Simulation summary

the reaction CH2C* → CHC* + H* on W(110) / rev-vdW-DF2 (remark: this method missed its lab check) / transition-state energy relative to the adsorbed reactant 0.18 eV
the reaction CH3CNHCH3* → CH3CNHCH2* + H* on Ni/Si-terminated NiSi(111) / r²SCAN+rVV10//rev-vdW-DF2 (remark: the same calculation in rev-vdW-DF2 missed its lab check) / transition-state energy relative to the adsorbed reactant 1.65 eV
elementary step CH3O* + * → CH3* + O* on TaSi2(10-12) with Si termination / r²SCAN+rVV10//rev-vdW-DF2 (remark: the same calculation in rev-vdW-DF2 missed its lab check; a structure isn't fully relaxed; the surface itself rearranges) / transition-state energy relative to the adsorbed reactant 1.37 eV
the reaction SiBrN(CH3)2* → N(CH3)2* + SiBr* on Si-terminated Mo3Si(110) / rev-vdW-DF2 (remark: this method missed its lab check) / transition-state energy relative to the adsorbed reactant 0.71 eV
dissociation of adsorbed SiF4 into adsorbed SiF3 and adsorbed F on the Ru/Si-terminated (110) surface of CsCl-type RuSi / rev-vdW-DF2 (remark: this method missed its lab check; DFT didn't follow the whole path) / transition-state energy relative to the adsorbed reactant 0.87 eV / ETS − E(gas-phase reactant) 0.67 eV
Al–Cl bond cleavage in adsorbed AlCl on Ru(0001), leaving Al* and Cl* / r²SCAN+rVV10//rev-vdW-DF2 (remark: the same calculation in rev-vdW-DF2 missed its lab check) / transition-state energy relative to the adsorbed reactant 0.60 eV / ETS − E(gas-phase reactant) -2.97 eV
the reaction ZnF2* → ZnF* + F* on Ir(111) / r²SCAN+rVV10//rev-vdW-DF2 (remark: the same calculation in rev-vdW-DF2 missed its lab check) / transition-state energy relative to the adsorbed reactant 0.23 eV / ETS − E(gas-phase reactant) -1.53 eV
elementary step CH3I* + * → CH3* + I* on Al3Ta(110) with Al termination / RPBE//rev-vdW-DF2 / transition-state energy relative to the adsorbed reactant 0.66 eV / ETS − E(gas-phase reactant) 0.62 eV
surface reaction Al(C2H5)2(acac)(ads) → Al(C2H5)2(ads) + acac(ads) on Al/Ir-terminated IrAl(110), acac: acetylacetonate / optB88-vdW//rev-vdW-DF2 (remark: the same calculation in rev-vdW-DF2 missed its lab check; a bond is so stretched that an adsorbate may be little more than its pieces; the barrier may be far too high, as the path may not begin at the reactant's lowest pose) / transition-state energy relative to the adsorbed reactant 0.80 eV
*CH3NH2 → *CH2NH2 + *H on the Hf/N-terminated HfN(100) facet / RPBE//rev-vdW-DF2 (remark: the program warned about an electronic state) / transition-state energy relative to the adsorbed reactant 1.61 eV / ETS − E(gas-phase reactant) 1.05 eV
elementary step HCOOH* → HCO* + OH* on Mo(110) at an F precoverage of 7.1 nm⁻², cell cross-section 1.12 nm^2 / rev-vdW-DF2 (remark: this method missed its lab check on clean surfaces' barriers; the layer rearranges into a higher form than its reference, and a lower one may exist; the barrier may be too high, as the path starts above the reactants' lowest state) / transition-state energy relative to the adsorbed reactant 0.48 eV / reverse barrier referenced to the products adsorbed separately 1.62 eV
the reaction cyclo[CH2CH2CH2CHCHCH]* → chd* + H* on Si-terminated TiSi(210) (axes b < c < a), chd: 1,3-cyclohexadiene / r²SCAN+rVV10//rev-vdW-DF2 (remark: the same calculation in rev-vdW-DF2 missed its lab check) / transition-state energy relative to the adsorbed reactant 0.88 eV
the reaction SiIN(CH3)2* → N(CH3)2* + SiI* on Si/Ti-terminated C54-TiSi2(131) (axes a < b < c) / RPBE//rev-vdW-DF2 (remark: a bond is so stretched that an adsorbate may be little more than its pieces; the barrier may be far too high, as the path may not begin at the reactant's lowest pose) / transition-state energy relative to the adsorbed reactant 1.62 eV
CO2(ads) → CO(ads) + O(ads) on tetragonal MoSi2(112) (Si termination, O precoverage 7.3 nm⁻²), cell cross-section 1.24 nm^2 / RPBE//rev-vdW-DF2 (remark: the surface itself rearranges; the layer rearranges into a lower form than its reference; the layer has a lower arrangement that the search missed; counts from the reactant's rearranged layer; the top may be too high, as its layer is in a higher form than the reactant's; may include a further rebuilding of the surface; only an estimate, as no saddle converged) / transition-state energy relative to the adsorbed reactant 1.20 eV / reverse barrier referenced to the products adsorbed separately 1.98 eV
elementary step Mo(HI)NI2* → MoNI2* + HI* on the Mo/N termination of β-Mo2N(001) / r²SCAN+rVV10//rev-vdW-DF2 (remark: the same calculation in rev-vdW-DF2 missed its lab check; a lower path, on which other bonds change too, may exist; only an estimate, as no saddle converged) / transition-state energy relative to the adsorbed reactant 0.76 eV
CCHCH2CCCH2CHC* → CCHCH2CCCHCHC* + H* on Rh(211) / r²SCAN+rVV10//rev-vdW-DF2 (remark: the same calculation in rev-vdW-DF2 missed its lab check; the slab's lower magnetic state isn't used) / transition-state energy relative to the adsorbed reactant 0.53 eV